Calculated properties

Compound & Space group & Functional & Remark & Result \\
\hline
GdRbSe$_4$ & P4/nbm & r2SCAN+rVV10 & - & VB1–VB2 splitting in the spin channel of the VBM 0.62 eV \\
MgB7 & Imma & r²SCAN & - & ratio of bulk modulus to shear modulus 0.98; longitudinal sound velocity 13.1 km s⁻¹; transverse speed of sound 8.59 km s⁻¹; average sound velocity 9.41 km s⁻¹; T$_D$ 1408 K; κ$_L$,min 4.3 W/mK \\
Al$_4$Sc$_5$Y & P4/mmm & r²SCAN & metallic, and in good metals electrons carry most of the heat & electronic thermal conductivity at 300 K from the Wiedemann–Franz law (PBEsol) 7.8 W/mK; ratio of bulk modulus to shear modulus 1.71; longitudinal sound velocity 6.10 km s⁻¹; transverse speed of sound 3.50 km s⁻¹; average sound velocity 3.89 km s⁻¹; T$_D$ 418 K; κ$_L$,min 0.95 W/mK \\
MnNbNi & Amm2 & r²SCAN & - & shortest Mn–Mn bond length 2.39 angstrom; shortest Ni–Ni bond length 2.40 angstrom; shortest Mn–Ni bond length 2.41 angstrom; shortest Nb–Ni bond length 2.77 angstrom \\
CrPd$_6$Te & P4/mmm & r²SCAN & - & Drude plasma energy ħΩ_p 2.60 eV; Fermi velocity v$_F$ (rms) 2.01 ×10⁵ m/s; interconnect figure of merit ρλ 17.2 ×10⁻¹⁶ Ω m²; lowest plasma frequency ω$_p$ 2.51 eV; maximum plasma frequency 2.64 eV; product of bulk resistivity and mean free path (ρ$_{0λ}$) along the optimal axis 16.7 ×10⁻¹⁶ Ω m² \\
FeIr$_2$Ti & P4/mmm & r²SCAN & - & average imaginary part of the interband relative permittivity (800–2500 nm) 39 \\
Ce$_2$GdRu$_2$ & C2/c & r²SCAN & - & N_5d(E$_F$) of Ce in states/(eV·Ce atom) 0.47; N_4f(E$_F$) of Ce in states/(eV·Ce atom) 0.75; N_5d(E$_F$) of Gd in states/(eV·Gd atom) 0.44; N_4f(E$_F$) of Gd in states/(eV·Gd atom) 0.024; N_4d(E$_F$) of Ru in states/(eV·Ru atom) 0.19 \\
NaLiV2O6 & C2/c & r2SCAN shifted to the HSE06 gap & - & n at 589 nm along the indicatrix axis 18° from the crystallographic c axis 1.91; index of refraction for b-polarized light (589 nm) 1.99; n(589 nm) at 40° from the a axis 2.02 \\
CaYPd4 & F-43m & r²SCAN & - & average Bader charge of Ca 1.34 e; average Bader charge of Y 1.69 e; average Bader charge of Pd -0.76 e \\
As$_2$Bi$_2$HfZr$_3$ & P3m1 & r²SCAN & - & real part of the relative permittivity at 633 nm 6.3; optical dielectric constant (imaginary part, 633 nm) 17 \\
Ga$_3$Mg$_4$Pd & Pmm2 & r²SCAN & - & bulk modulus B 61 GPa \\
Fe$_5$Ga$_2$Si & I4/mmm & r²SCAN & - & number of electrons in occupied 3d states per Fe atom 6.8; barycentre of the filled part of the Fe 3d band referenced to the Fermi energy -2.84 eV; number of electrons in occupied 4s states per Ga atom 1.0; barycentre of the filled part of the Ga 4s band referenced to the Fermi energy -7.84 eV; number of electrons in occupied 4p states per Ga atom 2.6; barycentre of the filled part of the Ga 4p band referenced to the Fermi energy -4.61 eV \\